Calculated properties

compound, system, method, result
"fluorinated monoclinic HfO2(001), with 7.6 bridging F per nm²", "recoil ejection of O from the surface, O atom 1.71 Å below the topmost atom, with 3 O-Hf bonds to the surface, 12.16 eV recoil along the outward surface normal, 1.06 nm² cell, 0 K, single trajectory", r²SCAN molecular dynamics, magnetic moment from the spin density inside the O's atomic spheres at a simulation time of 4.51 fs 0.00 Bohr magnetons; magnetic moment from the spin density inside the O's atomic spheres at a simulation time of 9.29 fs 0.00 Bohr magnetons; magnetic moment from the spin density inside the O's atomic spheres at a simulation time of 13.69 fs 0.00 Bohr magnetons; magnetic moment from the spin density inside the O's atomic spheres at a simulation time of 19.94 fs 0.67 Bohr magnetons; magnetic moment from the spin density inside the O's atomic spheres at a simulation time of 27.4 fs 0.95 Bohr magnetons; magnetic moment from the spin density inside the O's atomic spheres at a simulation time of 34.73 fs 1.05 Bohr magnetons
adsorbate-free NiO(100), "recoil ejection of O from the surface, PKA: outermost O with 5 O–Ni bonds to the surface, E_PKA = 7.579 eV, direction: outward normal, cell: 1.38 nm², temperature: 0 K, one trajectory", r²SCAN molecular dynamics, magnetic moment from the spin density inside the O's atomic spheres at a simulation time of 67.01 fs 1.28 Bohr magnetons; magnetic moment from the spin density inside the O's atomic spheres at a simulation time of 88.01 fs 1.35 Bohr magnetons